Simulation summary

formula, system, method, remark, result
amorphous SiO2 with 4.1 OH per 100 Å² of surface, "reaction [C7H5O2]* + Ru(tmm)(CO)3 → [C7H5O2]Ru(tmm)(CO)2* + CO (Ru(tmm)(CO)3 = tricarbonyl(trimethylenemethane)ruthenium) at a full inhibitor layer of benzoic acid (bound by PhCOOH + OH* → C7H5O2* + H2O; 3.4 per nm²), less one molecule per cell,, 1.45 nm² supercell, gas pressure 10 Pa", transition-state theory on optB88-vdW//r2SCAN+rVV10, not checked against measurements; one patch of a glass that a learned potential made; the slab has a lower form; with estimated vibrations, −k_B d ln k_des/d(1/T) of the gaseous product at 250 °C 0.14 eV; base-10 logarithm of the product desorption rate constant in s⁻¹ at 250 °C 11.6
aminated (001) facet of monoclinic HfO2 with bridge sites occupied by NH2 at 3.8 groups/nm² and OH at 3.8 groups/nm², "reaction [C6H6N]* + MoO2Cl2 → Cl* + [C6H6N]MoO2Cl at a full inhibitor layer of aniline (bound by aniline + NH2* → C6H6N* + NH3; 3.8 per nm²), 1.06 nm² supercell, gas pressure 10 Pa", transition-state theory on r2SCAN+rVV10, not checked against measurements; the slab has a lower form; with estimated vibrations, −k_B d ln k_des/d(1/T) of the gaseous product at 400 °C 0.98 eV; log10 of the pre-exponential factor for product desorption in s⁻¹ at 400 °C 18.8; base-10 logarithm of the product desorption rate constant in s⁻¹ at 400 °C 11.5